Computed values

Al2BP2As (P3m1) was studied in DFT (PBEsol), where its transverse speed of sound in a polycrystal equals 4.221 km/s and its elastic Debye temperature equals 530.8 K. ordered BeSiAs₀.₅P₁.₅ (Pm, #6) was studied in SOGGA11, where its transverse speed of sound in a polycrystal equals 4.383 km/s and its elastic Debye temperature equals 563.1 K. Within SevenNet-l3i5 (machine-learned potential), Ag₂BiK₂Na₂Sb (Pm, #6) is found to have a transverse speed of sound in a polycrystal of 1.129 km/s and an elastic Debye temperature of 119.2 K. Cs₃Ho₂Se₆Y (C2/m, #12) was studied in PET-OMat-S+D3(BJ) (machine-learned potential) (remark: not the ground state), where its transverse speed of sound in a polycrystal equals 2.026 km/s and its elastic Debye temperature equals 211.9 K. ordered Sc₀.₂In₀.₈N (Cm, #8) was studied in DFT (PBEsol), where its transverse speed of sound in a polycrystal equals 2.784 km/s and its elastic Debye temperature equals 375.7 K. Within DFT (PBEsol), Ga₃Mn₂ (P4/m, #83) is found to have a transverse speed of sound in a polycrystal of 2.791 km/s and an elastic Debye temperature of 391.8 K. Within PET-OMat-S (machine-learned potential), CoCu₈FePt₆ (P1̄, #2) is found to have a transverse speed of sound in a polycrystal of 2.240 km/s and an elastic Debye temperature of 314.6 K. Within Stillinger-Weber (force field), CdHg₆S₅SeTe (Cm, #8) is found to have a transverse speed of sound in a polycrystal of 1.746 km/s and an elastic Debye temperature of 195.5 K.